{"compound": "Na3VP3O9N", "space_group": "P213", "method": "r²SCAN+U", "elastic constant C11 [GPa]": 78.0, "elastic constant C12 [GPa]": 49.0, "elastic constant C44 [GPa]": 42.5}
{"compound": "HfNbCAs", "space_group": "P-3m1", "method": "DFT-r2SCAN", "elastic constant C11 [GPa]": 337, "elastic constant C12 [GPa]": 103, "elastic constant C13 [GPa]": 139, "elastic constant C33 [GPa]": 364, "elastic constant C44 [GPa]": 173, "elastic constant C14 [GPa]": -1.9}
{"compound": "La5AsSe4", "space_group": "I4/mmm", "method": "r²SCAN+rVV10", "elastic constant C11 [GPa]": 125, "elastic constant C12 [GPa]": 78.9, "elastic constant C13 [GPa]": 21.3, "elastic constant C33 [GPa]": 184, "elastic constant C44 [GPa]": 21.1, "elastic constant C66 [GPa]": 82.6}
{"compound": "C3H10N10O", "space_group": "P-1", "method": "r²SCAN+rVV10", "elastic constant C44 [GPa]": 8.2, "elastic constant C55 [GPa]": 8.1, "elastic constant C66 [GPa]": 7.6, "elastic constant C14 [GPa]": -0.8, "elastic constant C15 [GPa]": -2.1, "elastic constant C16 [GPa]": 0.1}
{"compound": "Mg2BaSi2", "space_group": "I4/mmm", "method": "DFT-r2SCAN", "elastic constant C11 [GPa]": 115, "elastic constant C12 [GPa]": 20.6, "elastic constant C13 [GPa]": 29.9, "elastic constant C33 [GPa]": 89.0, "elastic constant C44 [GPa]": 55.5, "elastic constant C66 [GPa]": 40.5}
{"compound": "Tb5S7", "space_group": "C2/m", "method": "DFT-r2SCAN", "elastic constant C44 [GPa]": 27.5, "elastic constant C55 [GPa]": 41.3, "elastic constant C66 [GPa]": 58.7, "elastic constant C15 [GPa]": -6.4, "elastic constant C25 [GPa]": -2.5, "elastic constant C35 [GPa]": 0.8}
{"compound": "Al5Zn2Ag4", "space_group": "C2/m", "method": "DFT-r2SCAN", "elastic constant C44 [GPa]": 57.7, "elastic constant C55 [GPa]": 64.2, "elastic constant C66 [GPa]": 33.0, "elastic constant C15 [GPa]": -5.3, "elastic constant C25 [GPa]": -0.7, "elastic constant C35 [GPa]": -5.1}
{"compound": "Sc3LaTe6", "space_group": "P21/m", "method": "r²SCAN+rVV10", "elastic constant C11 [GPa]": 84.7, "elastic constant C12 [GPa]": 29.2, "elastic constant C13 [GPa]": 42.2, "elastic constant C22 [GPa]": 88.6, "elastic constant C23 [GPa]": 40.5, "elastic constant C33 [GPa]": 93.7}
{"compound": "VCr2ZnO6", "space_group": "P1", "method": "r²SCAN+U", "elastic constant C45 [GPa]": 6.4, "elastic constant C46 [GPa]": -7.6, "elastic constant C56 [GPa]": 0.3}
{"compound": "CoNaCs2F6", "space_group": "C2/m", "method": "r²SCAN+U", "elastic constant C44 [GPa]": 10.4, "elastic constant C55 [GPa]": 19.1, "elastic constant C66 [GPa]": 15.0, "elastic constant C15 [GPa]": 2.6, "elastic constant C25 [GPa]": -2.6, "elastic constant C35 [GPa]": 0.1}
{"compound": "C4H2Ag2O4", "space_group": "P21/c", "method": "r²SCAN+rVV10", "elastic constant C46 [GPa]": 4.2}
{"compound": "LaMgRu2Ge2", "space_group": "P4mm", "method": "DFT-r2SCAN", "elastic constant C11 [GPa]": 200, "elastic constant C12 [GPa]": 65.3, "elastic constant C13 [GPa]": 51.7, "elastic constant C33 [GPa]": 121, "elastic constant C44 [GPa]": 26.8, "elastic constant C66 [GPa]": 84.5}
{"compound": "Ca2Sr2SbAsO", "space_group": "I4mm", "method": "r²SCAN+rVV10", "elastic constant C11 [GPa]": 113, "elastic constant C12 [GPa]": 32.5, "elastic constant C13 [GPa]": 25.5, "elastic constant C33 [GPa]": 93.4, "elastic constant C44 [GPa]": 33.4, "elastic constant C66 [GPa]": 52.4}
{"compound": "VWP2", "space_group": "P-3m1", "method": "DFT-r2SCAN", "elastic constant C11 [GPa]": 333, "elastic constant C12 [GPa]": 106, "elastic constant C13 [GPa]": 159, "elastic constant C33 [GPa]": 467, "elastic constant C44 [GPa]": 241, "elastic constant C14 [GPa]": 6.1}
{"compound": "Ru5VSc4", "space_group": "P4/mmm", "method": "DFT-r2SCAN", "elastic constant C11 [GPa]": 320, "elastic constant C12 [GPa]": 100, "elastic constant C13 [GPa]": 103, "elastic constant C33 [GPa]": 288, "elastic constant C44 [GPa]": 58.7, "elastic constant C66 [GPa]": 56.8}
{"compound": "Al2MgBa2Sb4", "space_group": "C2/m", "method": "r²SCAN+rVV10", "elastic constant C11 [GPa]": 55.3, "elastic constant C12 [GPa]": 15.1, "elastic constant C13 [GPa]": 25.5, "elastic constant C22 [GPa]": 94.4, "elastic constant C23 [GPa]": 25.6, "elastic constant C33 [GPa]": 76.5}